Simulation summary

| Formula | Case | Method | Remark | Result |
|---|---|---|---|---|
| amorphous SiO2 with 4.1 F atoms/nm² | surface Si atom (bonded to 3 O and F, and to N of the adsorbate; 0.9 Å below the adsorbate-free surface's top heavy atom) beside intact adsorbed Mo(NtBu)2(NMe2)2, surface coverage 0.69 nm⁻² | HSE06 ΔSCF on r²SCAN+rVV10 geometries | its lab check passed, but had no case like this; one small patch, and a learned potential made the glass; the surface is metastable, as it has a lower form | Si 2p3/2 BE (vs. E_vac of the adsorbate-free surface, one-point calibration to experiment) 109.27 eV; Si 2p3/2 binding energy shift relative to the substrate peak -0.29 eV |
| bare TiSi2 (001) substrate (C54 phase) | surface Si atom (bonded to Si and 4 Ti, and to W of the adsorbate; 0.1 Å below the adsorbate-free surface's top heavy atom) beside reacted WCl5 (split into Cl4W (on Si and Ti) and Cl (on Ti)), surface coverage 0.64 nm⁻² | PBEsol ΔSCF on r²SCAN+rVV10 geometries | its lab check passed, but had no case like this; the thin slab distorts; the surface is metastable, as it has a lower form; other products may be lower | Si 2p3/2 BE (vs. EF, one-point calibration to experiment) 99.44 eV; Si 2p3/2 binding energy shift relative to the substrate peak 0.28 eV |
| uncovered (111) face of CoSi2 with a terminal silicon–cobalt–silicon trilayer | surface Si atom (bonded to 2 Co, and to 2 O of the adsorbate; 1.1 Å above the adsorbate-free surface's top heavy atom) beside reacted RuO4 (split into O3Ru (on Co and Si) and O (on Co and Si)), surface coverage 0.91 nm⁻² | RPBE ΔSCF on r²SCAN+rVV10 geometries | its lab check passed, but had no case like this; other products may be lower | Si 2p3/2 BE (vs. EF, one-point calibration to experiment) 99.98 eV; Si 2p3/2 binding energy shift relative to the substrate peak 0.49 eV |
| Si0.5Ge0.5(100)-(2×1) with the dangling bond of every dimer atom saturated by one Cl | surface Si atom (bonded to Si and 2 Ge, and to C of the adsorbate; 2.0 Å below the adsorbate-free surface's top heavy atom) beside reacted AlMe3 (split into C2H6AlCl (with Cl from the slab, on Cl) and CH3 (on Si)), surface coverage 0.82 nm⁻² | HSE06 ΔSCF on r²SCAN+rVV10 geometries | its lab check passed, but had no case like this; one random arrangement of the alloy; other products may be lower | Si 2p3/2 BE (vs. E_vac of the adsorbate-free surface, one-point calibration to experiment) 105.52 eV; Si 2p3/2 binding energy shift relative to the substrate peak 0.08 eV |
| pristine GaAs(110) | Si atom (bonded to N and 3 C; one of 2 alike) of intact adsorbed SiMe3(NHSiMe3), surface coverage 0.74 nm⁻² | r²SCAN ΔSCF on r²SCAN+rVV10 geometries | its lab check passed, but had no case like this | Si 2p3/2 BE (vs. E_vac of the adsorbate-free surface, one-point calibration to experiment) 106.20 eV |
| amorphous HfO2 with 6.7 F atoms/nm² | Si atom (in Cl5Si2; bonded to 3 Cl and Si) of reacted Si2Cl6 (split into Cl5FSi2 (with F from the slab, on Hf) and Cl (on Hf)), surface coverage 0.84 nm⁻² | r²SCAN ΔSCF on r²SCAN+rVV10 geometries | its lab check passed, but had no case like this; one small patch, and a learned potential made the glass; the surface is metastable, as it has a lower form; other products may be lower | Si 2p3/2 BE (vs. E_vac of the adsorbate-free surface, one-point calibration to experiment) 109.09 eV |
| AlN(0001), with three F for every four top Al atoms | Si atom (bonded to 4 H) of intact adsorbed SiH4, coverage 1.00 per nm² | PBEsol ΔSCF on r²SCAN+rVV10 geometries | its lab check passed, but had no case like this; the slab has an unscreened polarization field; the slab's own field lowers the top's lines by roughly 0.55 eV against the substrate's; a bond of the surface opens | Si 2p3/2 BE (vs. E_vac of the adsorbate-free surface, one-point calibration to experiment) 107.00 eV |
| Ge(100)-(2×1):H with H–Ge–Ge–H dimers | Si atom (in Cl5Si2; bonded to 2 Cl and Si, and to Ge of the surface) of the adsorbed product of the step Ge-H* + Si2Cl6 → Ge-Si(SiCl3)Cl2* + HCl (SiCl3 = trichlorosilyl), surface coverage 0.78 nm⁻² | HSE06 ΔSCF on r²SCAN+rVV10 geometries | its lab check passed, but had no case like this; the product may have lower forms | Si 2p3/2 BE (vs. E_vac of the adsorbate-free surface, one-point calibration to experiment) 106.34 eV |
| clean Cu(111) surface | Si atom (bonded to 3 N and C) of intact adsorbed SiMe(NMe2)3, surface coverage 1.14 nm⁻² | RPBE ΔSCF on r²SCAN+rVV10 geometries | its lab check passed, but had no case like this; the hole is probably overscreened in this small cell | Si 2p3/2 BE (vs. EF, one-point calibration to experiment) 102.04 eV |
| Si(111)-2×2 with adatoms plus rest atoms, clean | surface Si atom (bonded to 4 Si; 0.1 Å above the adsorbate-free surface's top heavy atom) beside reacted AlMe3 (split into C2H6Al (on Si) and CH3 (on Si)), surface coverage 0.65 nm⁻² | HSE06 ΔSCF on r²SCAN+rVV10 geometries | its lab check passed, but had no case like this; the real surface's full reconstruction is left out; other products may be lower | Si 2p3/2 BE (vs. E_vac of the adsorbate-free surface, one-point calibration to experiment) 104.54 eV; Si 2p3/2 binding energy shift relative to the substrate peak 0.44 eV |
| bare amorphous Al2O3 | Si atom (bonded to N and 3 C) of intact adsorbed SiMe3(NMe2), coverage 0.90 per nm² | HSE06 ΔSCF on r²SCAN+rVV10 geometries | its lab check passed, but had no case like this; one small patch, and a learned potential made the glass; at best metastable, as a reacted form is lower | Si 2p3/2 BE (vs. E_vac of the adsorbate-free surface, one-point calibration to experiment) 106.97 eV |
| clean W(110) surface | Si atom (in SiH; bonded to H, and to 3 W of the surface) of the adsorbed product of the step SiH3(NiPr2) → SiH3* + NiPr2*, surface coverage 0.88 nm⁻² | PBEsol ΔSCF on r²SCAN+rVV10 geometries | its lab check passed, but had no case like this; the product may have lower forms | Si 2p3/2 BE (vs. EF, one-point calibration to experiment) 99.83 eV |
| bare Ru(0001) | Si atom (bonded to 3 O and C) of intact adsorbed (3-aminopropyl)triethoxysilane, coverage 0.63 per nm² | RPBE ΔSCF on r²SCAN+rVV10 geometries | its lab check passed, but had no case like this | Si 2p3/2 BE (vs. EF, one-point calibration to experiment) 102.56 eV |
| bare β-Si3N4(10-10) | surface Si atom (bonded to 3 N, and to Cl of the adsorbate; 0.4 Å above the adsorbate-free surface's top heavy atom; one of 2 alike) beside intact adsorbed HfCl4, coverage 0.76 per nm² | HSE06 ΔSCF on r²SCAN+rVV10 geometries | its lab check passed, but had no case like this; partly dissociated, with a bond stretched by over 18%; at best metastable, as a reacted form is lower | Si 2p3/2 BE (vs. E_vac of the adsorbate-free surface, one-point calibration to experiment) 108.55 eV; Si 2p3/2 binding energy shift relative to the substrate peak 1.11 eV |
| bare 4H-SiC(11-20) | surface Si atom (bonded to 3 C, and to Cl of the adsorbate; level with the adsorbate-free surface's top heavy atom) beside reacted HCl (split into Cl (on Si) and H (on C)), surface coverage 0.93 nm⁻² | r²SCAN ΔSCF on r²SCAN+rVV10 geometries | other products may be lower | Si 2p3/2 BE (vs. E_vac of the adsorbate-free surface, one-point calibration to experiment) 105.63 eV; Si 2p3/2 binding energy shift relative to the substrate peak 0.10 eV; initial-state contribution to the substrate-referenced silicon 2p3/2 binding-energy shift -0.12 eV; Si 2p3/2 core-level shift from the substrate line (final-state part only) 0.22 eV |
| bare anatase TiO2(101) | Si atom (in Cl2HSi; bonded to H and 2 Cl, and to O of the surface) of reacted SiHCl3 (split into Cl2HSi (on O and Ti) and Cl (on Ti)), coverage 0.86 per nm² | HSE06 ΔSCF on r²SCAN+rVV10 geometries | its lab check passed, but had no case like this; other products may be lower | Si 2p3/2 BE (vs. E_vac of the adsorbate-free surface, one-point calibration to experiment) 108.33 eV |
| pristine MgO(100) | Si atom (in Cl3Si; bonded to 3 Cl, and to O of the surface) of the adsorbed product of the step Si2Cl6 → SiCl3* + SiCl3* (SiCl3 = trichlorosilyl), surface coverage 0.71 nm⁻² | r²SCAN ΔSCF on r²SCAN+rVV10 geometries | its lab check passed, but had no case like this; the product may have lower forms | Si 2p3/2 BE (vs. E_vac of the adsorbate-free surface, one-point calibration to experiment) 108.24 eV |
| clean NiSi(010) surface (indexed in Pnma with b as the shortest axis) | surface Si atom (bonded to 4 Ni, and to N of the adsorbate; level with the adsorbate-free surface's top heavy atom) beside intact adsorbed pyrrole, surface coverage 0.89 nm⁻² | r²SCAN ΔSCF on r²SCAN+rVV10 geometries | its lab check passed, but had no case like this; the thin slab distorts; the surface is metastable, as it has a lower form | Si 2p3/2 BE (vs. EF, one-point calibration to experiment) 99.83 eV; Si 2p3/2 binding energy shift relative to the substrate peak 0.26 eV; initial-state contribution to the substrate-referenced silicon 2p3/2 binding-energy shift 0.30 eV; Si 2p3/2 core-level shift from the substrate line (final-state part only) -0.04 eV |
| non-crystalline Si2N2O with 1.7 NH2, 3.4 OH and 3.4 NH terminations per nm² | surface Si atom (bonded to 2 O and N, and to O of the adsorbate; 1.8 Å below the adsorbate-free surface's top heavy atom) beside the adsorbed product of the step NH2* + H2O2 → OOH* + NH3, surface coverage 0.85 nm⁻² | r²SCAN ΔSCF on r²SCAN+rVV10 geometries | its lab check passed, but had no case like this; one small patch, and a learned potential made the glass; the surface is metastable, as it has a lower form; the product may have lower forms | Si 2p3/2 BE (vs. E_vac of the adsorbate-free surface, one-point calibration to experiment) 107.24 eV; Si 2p3/2 binding energy shift relative to the substrate peak 0.58 eV; initial-state contribution to the substrate-referenced silicon 2p3/2 binding-energy shift 0.22 eV; Si 2p3/2 core-level shift from the substrate line (final-state part only) 0.36 eV |
| bare diamond(100), with symmetric dimers (2×1) | Si atom (in C2H6ClSi; bonded to 2 C and Cl, and to C of the surface) of reacted SiMe3Cl (split into C2H6ClSi (on C) and CH3 (on C)), coverage 0.99 per nm² | HSE06 ΔSCF on r²SCAN+rVV10 geometries | its lab check passed, but had no case like this; other products may be lower | Si 2p3/2 BE (vs. E_vac of the adsorbate-free surface, one-point calibration to experiment) 106.71 eV |
| hydroxylated wurtzite ZnO(10-10), with 3.0 terminal OH, 3.0 bridging OH and 3.0 H2O per nm² | Si atom (in Cl3Si; bonded to 3 Cl, and to O of the surface) of the adsorbed product of the step O-H* + SiCl4 → O-SiCl3* + HCl, coverage 0.75 per nm² | HSE06 ΔSCF on r²SCAN+rVV10 geometries | its lab check passed, but had no case like this; the product may have lower forms | Si 2p3/2 BE (vs. E_vac of the adsorbate-free surface, one-point calibration to experiment) 108.00 eV |
| clean Rh(111) surface | Si atom (bonded to 2 C and 2 Cl) of intact adsorbed SiMe2Cl2, surface coverage 1.01 nm⁻² | PBEsol ΔSCF on r²SCAN+rVV10 geometries | its lab check passed, but had no case like this; at best metastable, as a reacted form is lower | Si 2p3/2 BE (vs. EF, one-point calibration to experiment) 101.99 eV |
| hydroxylated (-111) surface of monoclinic ZrO2 with 4.5 bridging OH groups per nm² | Si atom (bonded to 4 H, and to 2 O of the surface) of intact adsorbed SiH4, surface coverage 0.75 nm⁻² | HSE06 ΔSCF on r²SCAN+rVV10 geometries | its lab check passed, but had no case like this; a bond of the surface opens | Si 2p3/2 BE (vs. E_vac of the adsorbate-free surface, one-point calibration to experiment) 105.30 eV |